We ran PBE0-D3(BJ) on the gas-phase reaction BiMe2(NEt2) → BiMe2 + NEt2 and found that its Bi-L bond length in the reactant (L = leaving ligand, bound through N) is 2.179 Å, its overall Wiberg-Mayer bond order between the leaving ligand and the rest of the complex is 0.80, its relaxed force constant of the breaking bond is 192 N/m, its atoms-in-molecules (AIM) charge on the leaving ligand in the reactant is -0.48 e and its electronic dissociation energy to frozen fragments is 196 kJ mol⁻¹.
We ran PBE0-D3(BJ) on the gas-phase reaction BiMe2(NH2) → BiMe2 + NH2 and found that its Bi-L bond length in the reactant (L = leaving ligand, bound through N) is 2.149 Å, its overall Wiberg-Mayer bond order between the leaving ligand and the rest of the complex is 0.88, its relaxed force constant of the breaking bond is 208 N/m, its atoms-in-molecules (AIM) charge on the leaving ligand in the reactant is -0.49 e and its electronic dissociation energy to frozen fragments is 252 kJ mol⁻¹.
When the gas-phase reaction Bi(NiPr2)3 → Bi(NiPr2)2 + NiPr2 is calculated with PBE0-D3(BJ), the Bi-L bond length in the reactant (L = leaving ligand, bound through N) is 2.154 Å, the overall Wiberg-Mayer bond order between the leaving ligand and the rest of the complex is 0.81, the relaxed force constant of the breaking bond is 205 N/m, the atoms-in-molecules (AIM) charge on the leaving ligand in the reactant is -0.50 e and the electronic dissociation energy to frozen fragments is 208 kJ mol⁻¹.